According to r²SCAN+SOC, conduction electrons in ordered Mg₀.₂₅Cd₀.₅Zn₀.₂₅Te (I4̄) has a S at carrier concentration 1e+18 cm⁻³ and T = 600 K of -327 μV K⁻¹, a S at carrier concentration 1e+19 cm⁻³ and T = 600 K of -149 μV K⁻¹ and a S at carrier concentration 1e+20 cm⁻³ and T = 600 K of -58 μV K⁻¹.
At the HSE06+SOC level, holes in Ba2La2ZnW2O12 (R-3) shows a S at carrier concentration 1e+18 cm⁻³ and T = 600 K of 794 μV K⁻¹, a S at carrier concentration 1e+19 cm⁻³ and T = 600 K of 595 μV K⁻¹, a S at carrier concentration 1e+20 cm⁻³ and T = 600 K of 397 μV K⁻¹ and a S at carrier concentration 1e+21 cm⁻³ and T = 600 K of 201 μV K⁻¹.
At the HSE06+SOC level, electrons in Zn3Al2Te6 (R3) shows a S at carrier concentration 1e+18 cm⁻³ and T = 600 K of -710 μV K⁻¹, a S at carrier concentration 1e+19 cm⁻³ and T = 600 K of -512 μV K⁻¹, a S at carrier concentration 1e+20 cm⁻³ and T = 600 K of -314 μV K⁻¹ and a S at carrier concentration 1e+21 cm⁻³ and T = 600 K of -122 μV K⁻¹.
At the r²SCAN+SOC level, holes in CuAu-ordered In₀.₅Al₀.₅As (P4̄m2) shows a S at carrier concentration 1e+18 cm⁻³ and T = 600 K of 553 μV K⁻¹, a S at carrier concentration 1e+19 cm⁻³ and T = 600 K of 361 μV K⁻¹, a S at carrier concentration 1e+20 cm⁻³ and T = 600 K of 197 μV K⁻¹ and a S at carrier concentration 1e+21 cm⁻³ and T = 600 K of 83 μV K⁻¹.
According to r²SCAN+SOC, holes in Sb₄Se₃ (R3̄m) (remark: The undoped crystal's own electrons and holes change the coefficient by 10 μV/K or more up to 10²⁰ per cm³ at 300 K, up to 10²⁰ at 600 K and up to 10²⁰ at 900 K, and the second set's often at heavier doping and lower temperature too. Those values, of which some even have their sign reversed, hang on the overlap, and on giving electrons and holes the same relaxation time. r2SCAN can close a real gap. HSE06 gives these bands no gap) has a S at carrier concentration 1e+18 cm⁻³ and T = 600 K of 26 μV K⁻¹, a S at carrier concentration 1e+19 cm⁻³ and T = 600 K of 27 μV K⁻¹, a S at carrier concentration 1e+20 cm⁻³ and T = 600 K of 22 μV K⁻¹ and a S at carrier concentration 1e+21 cm⁻³ and T = 600 K of 7 μV K⁻¹.
According to r²SCAN+SOC, holes in ordered Mg₀.₂₅Zn₀.₇₅Se (P4̄3m) has a S at carrier concentration 1e+18 cm⁻³ and T = 600 K of 629 μV K⁻¹, a S at carrier concentration 1e+19 cm⁻³ and T = 600 K of 432 μV K⁻¹, a S at carrier concentration 1e+20 cm⁻³ and T = 600 K of 242 μV K⁻¹ and a S at carrier concentration 1e+21 cm⁻³ and T = 600 K of 102 μV K⁻¹.
At the r²SCAN+SOC level, conduction electrons in post-perovskite CaPtO₃ shows a S at carrier concentration 1e+18 cm⁻³ and T = 600 K of -763 μV K⁻¹, a S at carrier concentration 1e+19 cm⁻³ and T = 600 K of -565 μV K⁻¹, a S at carrier concentration 1e+20 cm⁻³ and T = 600 K of -367 μV K⁻¹ and a S at carrier concentration 1e+21 cm⁻³ and T = 600 K of -177 μV K⁻¹.
At the r²SCAN+SOC level, conduction electrons in Ba₃WO₆ (P1̄) shows a S at carrier concentration 1e+18 cm⁻³ and T = 600 K of -662 μV K⁻¹, a S at carrier concentration 1e+19 cm⁻³ and T = 600 K of -464 μV K⁻¹, a S at carrier concentration 1e+20 cm⁻³ and T = 600 K of -270 μV K⁻¹ and a S at carrier concentration 1e+21 cm⁻³ and T = 600 K of -106 μV K⁻¹.
At the HSE06+SOC level, electrons in Ca3ZnO4 (Pmn21) shows a S at carrier concentration 1e+18 cm⁻³ and T = 600 K of -472 μV K⁻¹, a S at carrier concentration 1e+19 cm⁻³ and T = 600 K of -278 μV K⁻¹ and a S at carrier concentration 1e+20 cm⁻³ and T = 600 K of -109 μV K⁻¹.
According to HSE06+SOC, holes in BaScS2F (P4/mmm) has a S at carrier concentration 1e+18 cm⁻³ and T = 600 K of 551 μV K⁻¹, a S at carrier concentration 1e+19 cm⁻³ and T = 600 K of 354 μV K⁻¹, a S at carrier concentration 1e+20 cm⁻³ and T = 600 K of 176 μV K⁻¹ and a S at carrier concentration 1e+21 cm⁻³ and T = 600 K of 82 μV K⁻¹.
According to r²SCAN+SOC, holes in SrZr(PO₄)₂ (P1̄) (remark: The holes are so heavy that they may hop rather than move in bands, which the calculation assumes) has a S at carrier concentration 1e+18 cm⁻³ and T = 600 K of 789 μV K⁻¹, a S at carrier concentration 1e+19 cm⁻³ and T = 600 K of 591 μV K⁻¹, a S at carrier concentration 1e+20 cm⁻³ and T = 600 K of 394 μV K⁻¹ and a S at carrier concentration 1e+21 cm⁻³ and T = 600 K of 206 μV K⁻¹.
At the HSE06+SOC level, holes in Ag2GeTe3 (Cmc21) shows a S at carrier concentration 1e+18 cm⁻³ and T = 600 K of 438 μV K⁻¹, a S at carrier concentration 1e+19 cm⁻³ and T = 600 K of 321 μV K⁻¹, a S at carrier concentration 1e+20 cm⁻³ and T = 600 K of 164 μV K⁻¹ and a S at carrier concentration 1e+21 cm⁻³ and T = 600 K of 65 μV K⁻¹.